We ran r2SCANh on Mg19Al6O28 (No. 166) and found that its calculated band gap is 6.56 eV.
We ran r2SCAN+rVV10 on CsCr2F6 (No. 19) and found that its calculated band gap is 0.60 eV.
We ran r2SCANh on ScWO4 (No. 12) and found that its calculated band gap is 1.18 eV.
When ZnMoN2 (P63mc) is calculated with hybrid DFT (HSE06), the calculated band gap is 0.81 eV.
We ran hybrid DFT (HSE06) on Lu2ZrO3F4 (No. 5) and found that its calculated band gap is 6.71 eV.
When RbTeF5 (No. 63) is calculated with hybrid DFT (HSE06), the calculated band gap is 6.89 eV.
When M-type lutetium tantalate is calculated with GW (G0W0 from r2SCAN), the calculated band gap is 6.34 eV.
When LiTiRhSn (No. 216) is calculated with hybrid DFT (HSE06), the calculated band gap is 1.62 eV.